ZrTa3C4 (No. 139) / DFT-r2SCAN / net spin moment 0.0 μB per atom
Al31Bi (No. 221) / DFT-r2SCAN / net spin moment 0.0 μB per atom
NaBaBO3 (No. 12) / DFT-r2SCAN / net spin moment 0.0 μB per atom
Ba2Pb(AsO4)2 (No. 166) / DFT-r2SCAN / net spin moment 0.0 μB per atom
Zr2CTe (No. 194) / DFT (LDA) / net spin moment 0.0 μB per atom
Ti5GeSb2 (No. 140) / DFT-r2SCAN / net spin moment 0.0 μB per atom
BaCu2ZnSe3 (No. 131) / r2SCAN+rVV10 / net spin moment 0.0 μB per atom
TiSnO4 (No. 109) / DFT-HSE06 / net spin moment 0.0 μB per atom
La2Pt6Si (No. 166) / DFT-r2SCAN / net spin moment 0.0 μB per atom
AuCd3 (No. 165) / r2SCAN+rVV10 / net spin moment 0.0 μB per atom
potassium uranate (No. 139) / DFT-r2SCAN / net spin moment 0.0 μB per atom
Y3GaTe2 (No. 12) / DFT-r2SCAN / net spin moment 0.0 μB per atom
LaCoGe (No. 129) / DFT-r2SCAN / net spin moment 0.0 μB per atom
Sr2Rh2Ga (No. 15) / r2SCAN+rVV10 / net spin moment 0.0 μB per atom
magnesium bromide (No. 164) / r2SCAN+rVV10 / net spin moment 0.0 μB per atom
PtBi3 (No. 204) / DFT-r2SCAN / net spin moment 0.0 μB per atom
zinc orthovanadate (No. 64) / r2SCAN+D4 / net spin moment 0.0 μB per atom
thallium pyrophosphate (No. 164) / r2SCAN+rVV10 / net spin moment 0.0 μB per atom
FeSi17N24 (No. 6) / PBE0 (remark: the magnetic order is undecided) / net spin moment 0.1 μB per atom
Sr15Co8SnNb8O48 (C2) / r2SCAN+U / net spin moment 0.0 μB per atom
Hf2Zn (No. 139) / r2SCAN+rVV10 / net spin moment 0.0 μB per atom
Ir3AsSe7 (R3) / r2SCAN+rVV10 / net spin moment 0.0 μB per atom
ordered GeTe0.5S0.5 (No. 11) / DFT-r2SCAN / net spin moment 0.0 μB per atom
NbNi4Rh (No. 216) / DFT-r2SCAN / net spin moment 0.3 μB per atom
tungsten difluoride dioxide (No. 26) / r2SCAN+D4 / net spin moment 0.0 μB per atom
ZnZr8N4 (I4/m) / r2SCAN+rVV10 / net spin moment 0.0 μB per atom
ZnWO4 (P2/c) / r2SCANh / net spin moment 0.0 μB per atom
Zr5GaSn3 (No. 193) / DFT-PBEsol / net spin moment 0.0 μB per atom
AuInBi (R-3m) / r2SCAN+rVV10 / net spin moment 0.0 μB per atom
tau-Hf2Ni21B6 / DFT-r2SCAN (remark: the magnetic order is undecided) / net spin moment 0.0 μB per atom
Sr4ZrN4 (No. 2) / DFT-HSE06 / net spin moment 0.0 μB per atom
Ca6SiO8 (No. 225) / DFT-HSE06 / net spin moment 0.0 μB per atom